According to HSE06 on r²SCAN geometries, a Ga atom (bonded to 4 O; 3.76 Å from the defect) at interstitial H (charge +1; as a hydroxyl; nearest metals Zn at 2.3 Å, Zn at 2.4 Å, In at 2.5 Å, Ga at 2.7 Å and Ga at 3.4 Å) in low-density a-InGaZnO4 (ρ = 5.53 g/cm³) (remark: such values missed their lab check; a learned potential made the glass) has a ⁷¹Ga NMR quadrupolar coupling parameter C_Q of 16.5 MHz.
At the HSE06 on r²SCAN geometries level, an O atom (neighbours Ga at 1.86 Å (which has 5 O), Ga at 1.90 Å (5 O), In at 2.12 Å (4 O); 3.18 Å from the defect) at an O vacancy (charge +1; the missing O was bonded to 1 In and 3 Ga; nearest metals In at 2.0 Å, Ga at 2.1 Å, Ga at 2.2 Å, Ga at 2.4 Å and Ga at 3.1 Å) in amorphous indium-gallium oxide (1:2 In:Ga) (remark: a learned potential made the glass; this form is never the stable one in HSE06) shows an atomic s spin population ρs in the PAW sphere of 0.010 electrons and an atomic p spin population (PAW sphere) of 0.063 electrons.
At the PBEsol level, K on C's site in C [Fd-3m] (charge +1, 2 unpaired electrons) (remark: from a small supercell, whose images affect the defect strongly; rough, as it relaxed to another structure than r2SCAN's; that move may be an artifact of one k-point; rough, as its distortion may be an artifact of one k-point) shows a nearest-neighbor K–C distance (2 C atoms) of 1.88 Å, a spring constant along the K–C axis for each of the 2 nearest C atoms of 16.5 eV/Å², a 3rd shortest K–C interatomic distance of 2.10 Å, a K–C stretching force constant for the 3rd nearest C atom of 11.9 eV/Å², a K–C distance (4th nearest C atom) of 2.11 Å and a k_stretch(K–C) for the 4th nearest C of 13.1 eV/Å².
According to rev-vdW-DF2//r²SCAN+rVV10, the reaction Mo(cht)(CO)3 → Mo(cht)(CO)3* (between the inhibitors; Mo(cht)(CO)3 = tricarbonyl(cycloheptatriene)molybdenum) at a full inhibitor layer of bis(dimethylamino)dimethylsilane (bound by SiMe2(NMe2)2 → SiC6H17N2* + ½ H2; 2.0 per nm²) on bare molybdenum(110) (1.54 nm² supercell) (remark: not checked against measurements; the inhibitors move aside, over an unknown barrier; the top may be a constrained point on the way into the layer) has an ETS − E(separated reactants) of 0.57 eV and an energy barrier with respect to the adsorbed state of 1.16 eV.
At the transition-state theory with Eckart tunneling on ωB97M-V//ωB97X-D3(BJ) level, the gas-phase reaction SiH3N(CH3)2 + HI → SiH2IN(CH3)2 + H2 (remark: this method missed its lab check on rates) shows a log10 of the per-collision reaction probability at 100 °C in the high-pressure limit of -19.5, a log10 of the per-collision reaction probability at 200 °C in the high-pressure limit of -16.2, a log10 of the per-collision reaction probability at 300 °C in the high-pressure limit of -14.1 and a log10 of the per-collision reaction probability at 400 °C in the high-pressure limit of -12.6.
According to scalar-relativistic PBE0, an isolated neutral Be–Sc atom pair (most stable electronic state found, E = 0 for the dissociated atoms) (remark: not checked against measurements) has an energy relative to the separated atoms at R = 0.7 Å of 95.52 eV, an energy relative to the separated atoms at R = 0.8 Å of 59.72 eV, an energy relative to the separated atoms at R = 0.9 Å of 37.08 eV, an energy relative to the separated atoms at R = 1 Å of 23.28 eV, an energy relative to the separated atoms at R = 1.1 Å of 15.04 eV and an energy relative to the separated atoms at R = 1.2 Å of 10.14 eV.
According to G0W0@r²SCAN + r²SCAN+rVV10 relaxation energies, Pd_i in hexagonal boron nitride (remark: a lower state may be missing; less sure for a partly filled d or f shell; the host's gap may be too narrow; not converged with the cell's size; not checked against measurements) has a (0/+) defect level above the top of the valence band of 1.83 eV and a (2-/0) defect level above the top of the valence band of 5.51 eV.
According to rev-vdW-DF2, an adlayer of PF3 on Mo/Si-terminated tetragonal MoSi2(110) (1.25 nm² cell) has a work function at a coverage of 5.6 per nm² of 5.70 eV and an average net Bader charge on each adsorbate at 5.6 nm^-2 of -0.16 e.